When TS2 for Si–N bond cleavage of Si(NHSiH₃)₂(NH₂)–NH₂ by HF/H₃PO₄ in water, a cluster model of Si₃N₄ (3 further explicit waters, etchant at 1 mol/L, its parts already together, associative path; at this point: Si-N breaks) is calculated with ωB97M-V/SMD//B3LYP-D4, the Si-N Wiberg bond order (bond to the leaving group) is 0.04, the intrinsic atomic orbital charge on the central Si is 1.89 e and the intrinsic atomic orbital charge on the leaving N is -0.87 e.
When a Zn atom (with a share of the trapped electrons; neighbours O at 1.91, 2.01 and 2.07 Å; nearest metal In at 2.54 Å; 3.07 Å from the defect) at interstitial H (charge -1; as a hydroxyl; nearest metals Zn at 2.3 Å, Zn at 2.4 Å, Zn at 2.5 Å, Zn at 2.6 Å and In at 2.8 Å) in a-InGaZnO (In:Ga:Zn = 2:1:3) is calculated with LAK on r2SCAN geometries (remark: such values missed their lab check; a learned potential made the glass; metals trap two of the electrons, and in HSE06 such forms are almost never as stable as charge +1; includes a lasting rearrangement of the glass), the quadrupole coupling C_Q of ⁶⁷Zn is -22.1 MHz and the field-gradient asymmetry η is 0.19.
When Nᵢ-Ge(Ga) in gallium nitride (GaN) (most favourable atomic arrangement for each defect charge) is calculated with r2SCAN (remark: not checked against measurements), the relaxation volume (charge 0) is 11.3 Å³, the slope of the formation energy with tensile biaxial strain in the (001) plane (charge 0) is -234 meV/%, the slope of the formation energy with tensile strain under uniaxial stress along [100] (charge 0, minimum over orientations) is -115 meV/% and the slope of the formation energy with tensile strain under uniaxial stress along [100] (charge 0, maximum over orientations) is -6 meV/%.
When pyridine adsorbed on hydroxylated monoclinic ZrO2(001), with 7.5 bridging OH per nm² (coverage 0.93 per nm², intact) is calculated with rev-vdW-DF2//r2SCAN+rVV10 (remark: not checked against measurements), the adsorption energy (negative if bound) is -0.91 eV.
We ran HISS on a Ga dangling bond back-bonded to three As atoms near the Al₂O₃/In₀.₅Ga₀.₅As(110) interface (0.8 Å into the In0.5Ga0.5As from interface 2, the lower (110) face of In0.5Ga0.5As against Al2O3, total charge +1, reaction: Ga-H + H in a bond of the channel → bare Ga + H2) (remark: one path at one site in one model; the bonds that change differ from those named; not checked against measurements) and found that its forward barrier is 1.17 eV, its reverse barrier is 1.35 eV and its reaction energy (final less initial state) is -0.18 eV.
When an In atom (with a share of the trapped electrons; neighbours O at 2.12, 2.19, 2.24 and 2.45 Å; nearest metal Zn at 2.67 Å; 4.18 Å from the defect) at interstitial H (charge -1; as a hydroxyl; nearest metals Ga at 2.3 Å, In at 2.8 Å, In at 2.8 Å, In at 2.9 Å and Ga at 2.9 Å) in a-InGaZnO (In:Ga:Zn = 2:3:1) is calculated with HSE06 on r2SCAN geometries (remark: such values missed their lab check, which had only other elements; a learned potential made the glass; metals trap two of the electrons, and in HSE06 such forms are almost never as stable as charge +1; includes a lasting rearrangement of the glass; the sign means little, as η is near 1), the quadrupole coupling C_Q of ¹¹⁵In is -286 MHz and the field-gradient asymmetry η is 1.
We ran r2SCAN on F on O's site next to Si on Y's site in cubic Y2O3 (space group Ia-3) (charge -2, C1 symmetry, atom: the defect's Si, with 2 O as neighbours) (remark: the structure may be metastable in r2SCAN) and found that its on-site force constant (stiffest axis, with all other atoms held) is 18.2 eV/Å², its on-site force constant (middle axis, with all other atoms held) is 15.6 eV/Å² and its on-site force constant (softest axis, with all other atoms held) is 5.58 eV/Å².
When an O atom (bonded to 4 Zn; 3.06 Å from the defect) at interstitial H (charge -1; as H on metal; nearest metals Zn at 1.7 Å, Zn at 1.7 Å, Zn at 2.6 Å, In at 2.6 Å and In at 3.3 Å) in amorphous indium zinc oxide with an atomic In:Zn ratio of 1:5 is calculated with r2SCAN (remark: not checked against measurements; a learned potential made the glass; usually not the lowest form at this charge; without the cell's charged background, about 0.2 eV higher per unit of positive charge; with the core hole its sign may differ), the initial-state O 1s binding-energy shift (relative to its element's mean in the defect-free film) is 0.57 eV and the initial-state O 1s binding-energy shift (relative to the same atom without the defect) is 0.33 eV.